Calculated properties

Within r2SCAN+rVV10, an MFM capacitor at V = 0 (film: Pca21 Hf0.5Zr0.5O2 (001), both electrodes: W (110)) (10 cation planes thick, ordered alloy, bcc W strained to fit the film, abrupt single-domain model, polarization counted from cubic fluorite, planes counted from the interface that the polarization points away from) (remark: not checked against measurements) is found to have a cation–anion polar displacement along the film normal in cation plane 8 of 0.31 Å and a cation–anion polar displacement along the film normal in cation plane 9 of 0.31 Å. Within r2SCAN+rVV10, a wurtzite Al0.67Sc0.33N(0001) film sandwiched between two Al(111) electrodes under short-circuit boundary conditions (8 cation planes thick, ordered alloy with zigzag chains of the rarer cation, fcc Al strained to fit the film, abrupt single-domain model, with 1/3 N removed and 1/3 O added for each outermost cation at its top interface, polarized away from the top interface, planes counted from the interface that the polarization points away from) (remark: not checked against measurements) is found to have a cation–anion polar displacement along the film normal in cation plane 8 of 0.55 Å. Within r2SCAN+rVV10, the short-circuited CoSi2/o-Hf0.5Zr0.5O2/CoSi2 heterostructure (polar Pca2_1 phase, Si-terminated electrodes, all layers (001)-oriented) (16 cation planes thick, ordered alloy, fluorite-type CoSi2 strained to fit the film, abrupt single-domain model, polarization counted from cubic fluorite, planes counted from the interface that the polarization points away from) (remark: not checked against measurements; the electrode is strained by up to 5.1%) is found to have a cation–anion polar displacement along the film normal in cation plane 8 of 0.29 Å, a cation–anion polar displacement along the film normal in cation plane 9 of 0.29 Å, a cation–anion polar displacement along the film normal in cation plane 10 of 0.29 Å, a cation–anion polar displacement along the film normal in cation plane 11 of 0.29 Å, a cation–anion polar displacement along the film normal in cation plane 12 of 0.29 Å and a cation–anion polar displacement along the film normal in cation plane 13 of 0.29 Å.